Computed values

ωB97M-V//ωB97X-D3(BJ) gives gaseous Fe(Me-amd) (name: (N,N'-dimethylacetamidinato)iron) (remark: not checked against measurements; a ground state's spin is unsure) an IE_ad of 5.74 eV.
r2SCAN-D4//ωB97X-D3(BJ) gives gaseous GaCl3(AsH3) (name: (arsine)trichlorogallium) (remark: not checked against measurements; DFT may falsely share the charge between the ion's pieces) an AIE (cation is a loosely bound fragment complex) of 9.53 eV.
PBE0-D3(BJ)//ωB97X-D3(BJ) predicts that gaseous Ni(CO) (name: carbonylnickel) (remark: the double hybrid and the other functionals disagree) has an IE_ad of 7.32 eV.
PBE0-D3(BJ)//ωB97X-D3(BJ) gives gaseous O2 (name: oxygen) an IE_ad of 12.39 eV.
ωB97M-V//ωB97X-D3(BJ) predicts that gaseous SF5Br (name: bromopentafluorosulfur) has an IE_ad of 10.97 eV.
ωB97M-V//ωB97X-D3(BJ) predicts that gaseous SiCl(NHMe2) (name: chloro(dimethylamine)silicon) (remark: not checked against measurements) has an IE_ad of 5.75 eV.
ωB97M-V//ωB97X-D3(BJ) predicts that gaseous CuCl(NCMe) (name: (acetonitrile)chlorocopper) (remark: not checked against measurements; unsure, as CCSD(T) disagrees; the double hybrid and the other functionals disagree) has an IE_ad of 8.71 eV.
ωB97M-V//ωB97X-D3(BJ) predicts that gaseous AlEt2 (name: diethylaluminium) has an IE_ad of 5.90 eV.
r2SCAN-D4//ωB97X-D3(BJ) gives gaseous tBuOH (name: tert-butanol) an IE_ad of 9.29 eV.
ωB97M-V//ωB97X-D3(BJ) predicts that gaseous RuF2Cl (name: chlorodifluororuthenium) (remark: not checked against measurements; a ground state's spin is unsure) has an IE_ad of 10.46 eV.
r2SCAN-D4//ωB97X-D3(BJ) predicts that gaseous SF4 (name: sulfur tetrafluoride) has an IE_ad of 11.44 eV.
PBE0-D3(BJ)//ωB97X-D3(BJ) gives gaseous NFBr2 (name: dibromofluoroamine) (remark: not checked against measurements) an IE_ad of 9.61 eV, a vertical first electron affinity of 1.26 eV, an adiabatic EA with a considerably stretched optimized anion of 2.53 eV and a vertical detachment energy (VDE) of the highly stretched anion of 3.42 eV.